Q: What does SCAN give for tetragonal AlBiO6Sr2 (space group No. 123)?
A: The calculated energy gap is 0.00 eV.

In the lab, unstrained AlN (adamantine, P63mc) shows a band gap of 6.2 eV (300 K).
Task: estimate the HSE06 hybrid DFT result for AlN (biaxially strained by +1% in the (0001) plane).
Answer: calculated energy gap 5.16 eV